First-principles data

SnZnCTe (space group #160), (11-20) slab, film thickness 7.6 Å | GGA-PBEsol | surface energy: 0.64 J/m^2
ReHfS2Te2 (space group #44), (110) slab, film thickness 5.3 Å | WC (remark: doubtful: it includes the strain energy of another functional's geometry) | surface energy: 0.56 J/m^2
rhombohedral antimony (space group #166), (11-20) slab, film thickness 8.8 Å | PBEsol+D3(BJ) (remark: doubtful: it includes the strain energy of another functional's geometry) | surface energy: 0.81 J/m^2
PbSO3 (lead sulfite) (space group #11), (010) slab, film thickness 10.6 Å | GGA-PBEsol | surface energy: 0.36 J/m^2
Ti2FeS2Se2 (space group #12), (001) slab, film thickness 15.7 Å | GGA-PBEsol (remark: doubtful) | surface energy: 1.37 J/m^2
MoNb (space group #65), (100) slab, film thickness 11.3 Å | SevenNet-l3i5 (machine-learned potential) | surface energy: 2.52 J/m^2
PbSnSeTe (space group R3m), (11-20) surface, 8.7 Å film | GGA-PBEsol | surface energy: 0.32 J/m^2
ordered Hf0.5Zr0.5O2 (space group #7), (010) slab, film thickness 5.0 Å | GGA-PBEsol | surface energy: 1.70 J/m^2
GaAlAs2 (space group P3m1), (11-20) surface, 6.0 Å film | GGA-PBE (remark: doubtful: it includes the strain energy of another functional's geometry) | surface energy: 0.60 J/m^2
ordered W0.5Mo0.5N (space group #156), (11-20) slab, film thickness 7.3 Å | PET-MAD-S 1.6 (machine-learned potential) | surface energy: 1.45 J/m^2
WMoC (space group P3m1), (11-20) surface, 4.6 Å film | WC (remark: doubtful: it includes the strain energy of another functional's geometry) | surface energy: 3.57 J/m^2
D019 GaTi3, (0001) slab, film thickness 11.5 Å | r2SCAN+SOC (remark: doubtful: it includes the strain energy of another functional's geometry) | surface energy: 2.11 J/m^2